First-principles data

When an O atom (bonded to 2 In, 1 Ga and 1 Zn; 2.99 Å from the defect) at an O vacancy with one H 4.0 Å away (charge -1; as H on metal; the missing O was bonded to 1 In, 1 Ga and 1 Zn; the metals nearest to the vacant site are Ga at 1.4 Å, In at 1.7 Å, Zn at 2.2 Å, Zn at 3.3 Å and In at 3.5 Å) in amorphous InGaZnO4 is calculated with HSE06 on r2SCAN geometries (remark: such values missed their lab check; a learned potential made the glass; metals trap two of the electrons, and in HSE06 such forms are almost never as stable as charge +1), the quadrupole coupling C_Q of ¹⁷O is -1.48 MHz.
When an O atom (bonded to 4 In; to 3 In without the defect; 2.63 Å from the defect) at an O vacancy holding two H (charge +2; as one H on metal and a hydroxyl; the missing O was bonded to 3 In and 1 Zn; nearest metals In at 2.1 Å, In at 2.1 Å, In at 2.6 Å, Zn at 2.9 Å and In at 3.2 Å) in amorphous In-Zn oxide (In:Zn = 2:1) is calculated with r2SCAN meta-GGA (remark: such values missed their lab check; a learned potential made the glass), the quadrupole coupling C_Q of ¹⁷O is 3.70 MHz and the field-gradient asymmetry η is 0.67.
We ran r2SCAN meta-GGA on an O atom (bonded to 2 In and 2 Zn at 1.95 to 2.16 Å) in amorphous In-Zn oxide (In:Zn = 1:2) (defect-free, quenched sample 5) (remark: such values missed their lab check; a learned potential made the glass) and found that its quadrupole coupling C_Q of ¹⁷O is 2.31 MHz and its field-gradient asymmetry η is 0.67.
We ran LAK on r2SCAN geometries on an O atom (bonded to 1 Ga and 2 Zn; 3.21 Å from the defect) at an O vacancy (charge +2; the missing O was bonded to 3 Ga; nearest metals Ga at 1.9 Å, Ga at 2.1 Å, Ga at 2.4 Å, Ga at 3.3 Å and Ga at 3.3 Å) in amorphous 1:3:2 indium-gallium-zinc oxide (remark: such values missed their lab check; a learned potential made the glass; includes a lasting rearrangement of the glass) and found that its quadrupole coupling C_Q of ¹⁷O is 4.49 MHz.
We ran HSE06 on r2SCAN geometries on an O atom (bonded to 4 In; 3.62 Å from the defect) at interstitial H (charge -1; as a hydroxyl; nearest metals In at 2.6 Å, In at 2.8 Å, In at 2.8 Å, In at 2.8 Å and In at 2.8 Å) in non-crystalline In-Zn oxide of metal composition In:Zn = 5:1 (remark: such values missed their lab check; a learned potential made the glass; it may ionize in a larger cell; metals trap two of the electrons, and in HSE06 such forms are almost never as stable as charge +1; includes a lasting rearrangement of the glass) and found that its quadrupole coupling C_Q of ¹⁷O is 2.65 MHz.
When an O atom (bonded to 1 Ga and 3 Zn at 1.88 to 2.15 Å) (the higher in coupling of 2 such) in non-crystalline Ga-Zn oxide of metal composition Ga:Zn = 1:2 (defect-free, quenched sample 3) is calculated with HSE06 on r2SCAN geometries (remark: such values missed their lab check; a learned potential made the glass), the quadrupole coupling C_Q of ¹⁷O is -2.25 MHz.
We ran r2SCAN meta-GGA on an O atom (bonded to 1 Ga and 3 Zn at 1.86 to 2.11 Å) in non-crystalline Ga-Zn oxide of metal composition Ga:Zn = 1:5 (defect-free, quenched sample 3) (remark: such values missed their lab check; a learned potential made the glass) and found that its quadrupole coupling C_Q of ¹⁷O is -2.27 MHz and its field-gradient asymmetry η is 0.79.
When an O atom (bonded to 1 In and 2 Ga; 2.97 Å from the defect) at an O vacancy (charge +2; the missing O was bonded to 1 In and 3 Ga; nearest metals Ga at 1.8 Å, Ga at 2.3 Å, In at 2.8 Å, Ga at 3.2 Å and Ga at 3.5 Å) in non-crystalline In-Ga oxide of metal composition In:Ga = 1:2 is calculated with LAK on r2SCAN geometries (remark: such values missed their lab check; a learned potential made the glass), the quadrupole coupling C_Q of ¹⁷O is 3.61 MHz.
We ran LAK on r2SCAN geometries on an O atom (bonded to 3 In and 1 Zn; to 2 In and 2 Zn without the defect; 3.13 Å from the defect) at an O vacancy holding one H (charge +1; as H on metal; the missing O was bonded to 3 In and 1 Zn; nearest metals In at 2.0 Å, In at 2.3 Å, Zn at 2.6 Å, In at 2.7 Å and In at 3.6 Å) in non-crystalline In-Zn oxide of metal composition In:Zn = 1:3 (remark: such values missed their lab check; a learned potential made the glass; the sign means little, as η is near 1) and found that its quadrupole coupling C_Q of ¹⁷O is -2.74 MHz.
When an O atom (bonded to 1 In, 1 Ga and 2 Zn; 3.75 Å from the defect) at interstitial H (charge -1; as H on metal; nearest metals Zn at 1.6 Å, Zn at 1.8 Å, In at 2.6 Å, Ga at 3.1 Å and Ga at 3.4 Å) in amorphous 2:3:1 indium-gallium-zinc oxide is calculated with HSE06 on r2SCAN geometries (remark: such values missed their lab check; a learned potential made the glass; usually not the lowest form at this charge; includes a lasting rearrangement of the glass), the quadrupole coupling C_Q of ¹⁷O is -3.10 MHz.
We ran LAK on r2SCAN geometries on an O atom (bonded to 4 In; 3.44 Å from the defect) at an O vacancy holding two H (charge +2; as one H on metal and a hydroxyl; the missing O was bonded to 3 In and 1 Ga; nearest metals Ga at 1.8 Å, In at 2.2 Å, In at 2.5 Å, In at 2.8 Å and In at 3.6 Å) in amorphous 10:1:1 indium-gallium-zinc oxide (remark: such values missed their lab check; a learned potential made the glass; includes a lasting rearrangement of the glass) and found that its quadrupole coupling C_Q of ¹⁷O is -3.04 MHz.
When an O atom (bonded to 1 In, 1 Ga and 1 Zn; 2.54 Å from the defect) at interstitial H (charge -1; as H on metal; nearest metals Zn at 1.6 Å, Ga at 1.9 Å, Ga at 3.0 Å, Ga at 3.1 Å and Ga at 3.2 Å) in amorphous 1:2:1 indium-gallium-zinc oxide is calculated with r2SCAN meta-GGA (remark: such values missed their lab check; a learned potential made the glass; usually not the lowest form at this charge), the quadrupole coupling C_Q of ¹⁷O is 4.90 MHz and the field-gradient asymmetry η is 0.41.